First-principles data

Q: What does r²SCAN+rVV10 give for the (11-1) Cs2SiS3 surface (No. 12)?
A: The VBM depth below vacuum is 4.3 eV.

Q: What does r²SCAN, intrinsic part, bands filled at 300 K give for NaZnAl (Imma) (remark: two meshes differ by 31)?
A: The r2SCAN spin Hall conductivity with spin polarization parallel to the spin current is 34 ħ/e S/cm.

Task: estimate the HSE06 result for BeZn3S4 (No. 160).
Answer: net magnetic moment μ 0.0 Bohr magnetons per atom

Q: What does r²SCAN+rVV10 give for Sn4P3 (No. 166)?
A: The bulk modulus B is 60 GPa.

Q: What does Boltzmann equation in the hybrid HSE06 give for CuMnO2 (C2/m) (temperature: 300)?
A: The average phonon linewidth as a percentage of frequency at 300 K from a BTE calculation at the HSE06 level is 1.67 % and the off-diagonal fraction κ_OD/κ_L at 300 K from phonon Boltzmann transport at the HSE06 level is 0.53 %.

Q: What does r2SCAN give for SnSr4N4 (No. 14)?
A: The elastic shear modulus is 40 GPa and the Young's modulus E is 101 GPa.

Task: estimate the r2SCAN result for the (001) Ir2Zr2Ca surface (No. 139).
Answer: vacuum work function 2.2 eV

Q: What does r2SCAN give for VTiGeC (No. 164)?
A: The imaginary part of the interband dielectric function averaged over 800–2500 nm is 35.4, the spectrally averaged (700–1350 nm) volume-normalised absorption of a small nanosphere in water is 5.6 μm² per μm³ and the spectrally averaged (400–700 nm) volume-normalised absorption of a small nanosphere in water is 12.9 μm² per μm³.

Task: estimate the r2SCAN result for In2Ba2Sb3 (No. 12).
Answer: bulk modulus B 31 GPa

Task: estimate the r2SCAN result for the (11-22) surface of Ni2Se3 (P-31c).
Answer: surface energy γ 0.6 J m⁻²

Task: estimate the r²SCAN+U result for the (110) surface of YCrGeO5 (Pbam).
Answer: surface energy γ 1.7 J m⁻²

Task: estimate the r²SCAN+rVV10 result for Li3Zn2Sn4 (P63/mmc).
Answer: density 5.42 g/cm³, signed distance to the hull of all other phases (positive above) -12 meV per atom, E_coh 2.74 eV/atom and electronic DOS g(E_F) 0.19 per eV per atom